r2SCAN+rVV10 predicts that an isolated slab with 8 metal-atom layers built from bulk P42/nmc Hf0.5Zr0.5O2 in the (100) orientation (Miller indices referred to a 3.6 × 3.6 × 5.2 Å cell, alternating Hf and Zr planes, 1 O replaced by NH per 37 Å² cell on each surface) (remark: not checked against measurements; the film left that phase as it relaxed, and what it became depends on the search) has a percent change in the distance between cation planes 1 and 2 with respect to the bulk (counting inward from each surface and averaging the two) of -32.7 %, a percent change in the distance between cation planes 2 and 3 with respect to the bulk (counting inward from each surface and averaging the two) of 36.8 %, a percent change in the distance between cation planes 3 and 4 with respect to the bulk (counting inward from each surface and averaging the two) of -25.9 % and a percent change in the distance between cation planes 4 and 5 with respect to the bulk (counting inward from each surface and averaging the two) of 31.4 %.

r2SCAN with HSE06 band edges predicts that Y on Mg's site in rutile MgF2 (P42/mnm) (remark: a further charge may be stable; this method missed its lab check) has a highest thermodynamically stable charge state of 1 e and a minimum stable charge q_min of 0.00 e.

HISS gives a Si-centred dangling bond with mixed Si₂O back-bonding near SiO2 on Si-strained Si0.75Ge0.25(001) (0.7 Å into the Si0.75Ge0.25 from interface 2, total charge -1, reaction: Si-H + H in a bond of the channel → bare Si + H2) (remark: one path at one site in one model; the bonds that change differ from those named; the same calculation in HSE06 missed its lab check) an energy of the initial state relative to the neutral dangling bond alone, H2 in the gas and an electron at the conduction edge of Si0.75Ge0.25 of -0.08 eV and an energy of the transition state relative to the neutral dangling bond alone, H2 in the gas and an electron at the conduction edge of Si0.75Ge0.25 of 1.14 eV.

rev-vdW-DF2 gives C2H5 adsorbed on Ir(111) a smallest bond length between C of the adsorbate and Ir of the surface of 2.14 Å, a longest carbon-hydrogen bond length in the adsorbate of 1.11 Å and a d(C–C) in the adsorbate of 1.52 Å.

LAK ΔSCF on r2SCAN geometries gives the nearest metal to an H on metal at interstitial H (charge -1) in underdense amorphous InGaZnO4 of density 4.75 g/cm³ (remark: not checked against measurements; a learned potential made the glass; without the cell's charged background, about 0.2 eV higher per unit of positive charge; some sites aren't minima in HSE06; some sites include a lasting rearrangement of the glass; most sites probably have a lower form) a mean Ga 2p core-level binding-energy shift over 15 Ga sites (relative to the Ga mean in the defect-free film) of -0.28 eV, a Ga 2p CLS (min. of 15 Ga sites, site BE minus average Ga BE in the defect-free film) of -0.77 eV, a XPS binding-energy shift of Ga 2p from the gallium average in the defect-free film (highest value among 15 sites where the probed atom is Ga) of 0.00 eV, a Ga 2p core-level binding energy shift relative to the Ga average in the defect-free film, averaged over the 11 sites bonded to 3 O and 1 H of -0.29 eV, a Ga 2p core-level binding energy shift relative to the Ga average in the defect-free film, averaged over the 4 sites bonded to 4 O and 1 H of -0.26 eV and a mean In 3d core-level binding-energy shift over 10 In sites (relative to the In mean in the defect-free film) of -0.18 eV.

transition-state theory on rev-vdW-DF2//r2SCAN+rVV10 gives the reaction [CHO2]* + MoO2Cl2 → Cl* + [CHO2]MoO2Cl at a full inhibitor layer of HCOOH (bound by HCOOH + NH2* → CHO2* + NH3; 4.3 per nm²), less one molecule per cell, on amorphous Si3N4 surface with 4.3 NH2 nm⁻² and 4.3 NH nm⁻² (1.16 nm² supercell, gas pressure 10 Pa) (remark: not checked against measurements; an unconfirmed saddle; its edge-sharing tetrahedra may be unusually reactive; one patch of a glass that a learned potential made; the slab has a lower form; with estimated vibrations) a decadic logarithm of the rate coefficient in s⁻¹ for reaction out of the adsorbed state at 400 °C of 0.9.

RPBE ΔSCF on r2SCAN+rVV10 geometries gives a Co atom (bonded to 7 C, and to Al of the surface) of intact adsorbed CoCp(CO)2 on clean NiAl(110) (θ = 1.08 nm⁻²) (remark: not checked against measurements; less sure for a transition metal in a compound) a core-level Co 2p3/2 binding-energy shift (relative to Co bonded to 7 C in gaseous CoCp(CO)2, after adding the adsorbate-free surface's work function) of -2.65 eV.

r2SCAN meta-GGA gives wurtzite GaN with Li on 4.17% of the cation sites and Hf on 8.33% of the cation sites (stress-free, one quasi-random Ga42Hf4Li2N48 cell, single domain) (remark: the same calculation in r2SCAN+rVV10 missed its lab check) a piezo coefficient d33 of 4.0 pm/V, a piezo coefficient d31 of -1.8 pm/V, a piezo coefficient d15 of -3.1 pm/V and a thin-film piezoelectric coefficient d33,f along c, substrate-clamped of 2.84 pm/V.

r2SCAN+rVV10 on r2SCAN geometries predicts that a single interstitial Mo atom in a-HfSiO4 (q = +2, mean over supercells) (remark: not checked against measurements; a learned potential made the glass) has a migration barrier over 10 Å from the lowest-energy site of 2.48 eV.

rev-vdW-DF2 gives the surface reaction cyclo[CH2CH2CHCHCH](ads) → CpH(ads) + H(ads) on Ru(10-15) (remark: not checked against measurements) a surface reaction energy ΔE, each adsorbate in its own cell of -0.49 eV.

r2SCAN meta-GGA predicts that a nitrogen-on-oxygen antisite complexed with an oxygen vacancy defect (N_O–v_O) in sinoite (disilicon dinitride oxide) (charge +1, Cs symmetry, atom: the defect's N, with 2 Si as neighbours) (remark: the structure may be metastable in r2SCAN) has a ∠(Si–N–Si) of 144 °.

r2SCAN meta-GGA predicts that off-center B on Ru's site in RuAl (Pm-3m) (remark: not checked against measurements) has a formation energy relative to the most stable B site in the extreme Ru-rich limit, where a native defect has zero formation energy of 2.12 eV, a formation energy relative to the most stable B site in the extreme Al-rich limit, where a native defect has zero formation energy of 0.93 eV and a defect formation energy relative to the lowest-energy B site, with chemical potentials halfway between their extremes of 1.41 eV.